Task: estimate the HSE result for Cu9Zn2Ge (P4/mmm).
Answer: density of states N(E) averaged over approximately EF ± 0.4 eV 0.219 states/eV per atom

Task: estimate the LDA result for cubic V6CoPd (#200).
Answer: density of states N(E) averaged over approximately EF ± 0.4 eV 1.292 states/eV per atom

Task: estimate the r2SCAN+SOC result for tetragonal Sc4AsTe3 (#139).
Answer: density of states N(E) averaged over approximately EF ± 0.4 eV 0.583 states/eV per atom

Task: estimate the GGA-PBEsol result for Ta3NbW4 (Pmmm).
Answer: density of states N(E) averaged over approximately EF ± 0.4 eV 0.727 states/eV per atom

Q: What does HSE give for tetragonal HfMn2Pt9 (#123)?
A: The density of states N(E) averaged over approximately EF ± 0.4 eV is 0.470 states/eV per atom, the DOS spin polarization near EF is 9.67 % and the maximum atom-resolved spin moment is 4.390 Bohr magnetons.

Task: estimate the TASK result for cubic perovskite BaNbO3.
Answer: density of states N(E) averaged over approximately EF ± 0.4 eV 0.249 states/eV per atom

Q: What does GGA-PBEsol give for a neutral missing B atom (v_{B}) in rhombohedral SrInB2O6 (#148) (40 atoms/cell)?
A: The density of states N(E) averaged over approximately EF ± 0.4 eV is 0.395 states/eV per atom.

Q: What does HSE give for neutral interstitial Sr (Sr_{i}) in tetragonal Sr2Cu6As5 (#139) (26 atoms/cell)?
A: The density of states N(E) averaged over approximately EF ± 0.4 eV is 0.113 states/eV per atom.

Task: estimate the LDA result for orthorhombic MoWCrPdN (#47).
Answer: density of states N(E) averaged over approximately EF ± 0.4 eV 0.977 states/eV per atom

Task: estimate the HISS result for trigonal Zr3Ir2RhAl3 (#157).
Answer: density of states N(E) averaged over approximately EF ± 0.4 eV 0.426 states/eV per atom

Q: What does BLYP give for tetragonal Ti2Ir2In (#127)?
A: The density of states N(E) averaged over approximately EF ± 0.4 eV is 0.694 states/eV per atom.

Task: estimate the r²SCAN result for Y substituting for Hf (Y_{Hf}) in cubic Hf4Ru7Ge6 (#229) (1 out of 8).
Answer: density of states N(E) averaged over approximately EF ± 0.4 eV 0.494 states/eV per atom